Calculated properties

CuZnAs (#186), biaxially strained by -4.5% in the (11-20) plane / r2SCAN / electronic density of states near the Fermi level (within about 0.2 eV): 0.054 states/eV per atom / total energy per atom referenced to zero strain: 35.20 meV/atom / mean in-plane normal stress in the tension-positive convention: -7.525 GPa
USeAs (#129) / AM05 / electronic density of states near the Fermi level (within about 0.2 eV): 2.019 states/eV per atom / spin polarisation near the Fermi level: 82.09 % / largest atomic spin magnetic moment: 2.112 μB; vs measured: ordered moment = 1.5 μB (ZrSiS type, for U)
Nb5Ru (#65), +3% [001]/[100] shear strain / PBEsol / electronic density of states near the Fermi level (within about 0.2 eV): 0.751 states/eV per atom / total energy per atom referenced to zero strain: 2.574 meV/atom / shear stress: 1.598 GPa
Pt2CoNiGe2 (#115) / vdW-DF-C09 / electronic density of states near the Fermi level (within about 0.2 eV): 0.453 states/eV per atom
Cu3Au-type TiPt3, uniaxially strained by -0.5% along [001] / r2SCAN (remark: doubtful) / electronic density of states near the Fermi level (within about 0.2 eV): 0.385 states/eV per atom
VAu (P4/mmm) / M11-L / electronic density of states near the Fermi level (within about 0.2 eV): 1.416 states/eV per atom / Fermi-surface average of v_F: 3.089 10⁵ m/s
La4Zn2Ga (#166) / HSE06 / electronic density of states near the Fermi level (within about 0.2 eV): 0.895 states/eV per atom / Voigt–Reuss–Hill shear modulus: 13.99 GPa / VRH-averaged elastic modulus E: 37.38 GPa / elastic tensor component C11: 64.90 GPa / elastic tensor component C12: 34.67 GPa / elastic tensor component C13: 15.98 GPa
In3PSb2 (#8) / PBEsol (remark: doubtful: the cells may differ in a second way, such as a distortion that only some of them made, so their differences needn't come from the stated change) / electronic density of states near the Fermi level (within about 0.2 eV): 0.343 states/eV per atom